Calculated properties

Crystal & Method & Result \\
\hline
H3C–Si–Si(O)–Cl dimers at −1% strain & r2SCAN ΔSCF with a full core hole & Si 2p shift of the left atom 0.17 eV; Si 2p shift of the right atom 1.29 eV \\
H/F-terminated Si surface made up of H-Si-Si-F dimers & Quantum ESPRESSO (PBE, equivalent core) & Si 2p shift of the left atom 0.17 eV \\
HO–Si(μ-CH$_2$)Si–F surface dimer (strain ε = +0.5%) & r2SCAN ΔSCF with a full core hole & Si 2p shift of the left atom 0.81 eV; Si 2p shift of the right atom 1.33 eV \\
H–Si(O)(O)–CH2–Si–CH3 dimers & VASP (PBE, half hole) & Si 2p shift of the left atom 2.70 eV; Si 2p shift of the right atom 0.71 eV \\